First-principles data

Crystal	Space group	Case	Theory	Remark	Result
TaW4	I4/m	neutral W vacancy, 25-atom cell, Ta-rich	HSE06	doubtful: it includes the strain energy of another functional's geometry	formation energy 4.67 eV
Y$_3$Cu	P4/mmm, No. 123	-	LDA (VWN)	-	density of states within about 0.2 eV of the Fermi level 1.386 states/eV per atom; mean Fermi velocity 2.379 10⁵ m/s
Mg$_2$Pb$_2$SnS$_5$(11$\bar{2}$0) slab	R3m, No. 160	film thickness 3.9 Å	HSE06	-	calculated smallest direct gap 3.087 eV
TiMo2RuN4	P-3m1	F substituting for N (next to 3 Mo and 3 Ru), 1 in 16	r2SCAN	-	density of states within about 0.4 eV of the Fermi level 0.516 states/eV per atom
ZrTi$_3$V$_2$Si$_6$	Pm, No. 6	-	r²SCAN+SOC	-	density of states within about 0.4 eV of the Fermi level 0.609 states/eV per atom
Pd$_3$S	Cmcm, No. 63	point defect $\mathrm{Te_{S}}$, 25% Te substitution	r2SCAN	-	density of states within about 0.4 eV of the Fermi level 0.507 states/eV per atom
Cs2BrClF2	I4mm	neutral Br vacancy, 30-atom cell, from the pure elements	r2SCAN	-	formation energy 1.29 eV
NdAlSi$_2$	P$\bar{3}$m1, No. 164	-	PBEsol+SOC	-	magnetic moment 0.84 μB per atom